r2SCAN+rVV10 predicts that Li2CdGeO4 (Pmn21) has a calculated least direct gap of 3.23 eV.

r²SCAN predicts that Ti<sub>2</sub>GaC MAX phase has a volume of 13.6 Å³/atom.

HSE06 gives CaSnSiS4 (Pnma) a calculated band gap of 2.51 eV.

HSE06+D3 gives Ca<sub>2</sub>MgAsI<sub>3</sub> (P3m1, no. 156) a calculated least direct gap of 2.57 eV, a density of 4.11 g/cm³ and an energy above competing phases of 99 meV/atom.

r²SCAN predicts that tetragonal scheelite BiVO<sub>4</sub> (I4<sub>1</sub>/a, no. 88) has an electronic permittivity by r2SCAN of 6.46.

r2SCAN+rVV10 predicts that Rb<sub>2</sub>BiInBr<sub>6</sub> (P-1, no. 2) has a density-of-states mass of the electrons of 0.52 mₑ, an electron mass in the lightest direction of 0.12 mₑ, an electron mass in the heaviest direction of 1.55 mₑ, an electrons' distance to the next band at their edge of 0.17 eV, a density-of-states mass of the holes of 0.22 mₑ and a hole mass in the lightest direction of 0.17 mₑ.

r²SCAN gives rhombohedral BaTiO<sub>3</sub> a net magnetic moment of 0.00 μB/atom.

r²SCAN predicts that Li<sub>2</sub>CaPH (P4/mmm, no. 123) has a density of 1.89 g/cm³ and a cohesive energy of 2.97 eV/atom.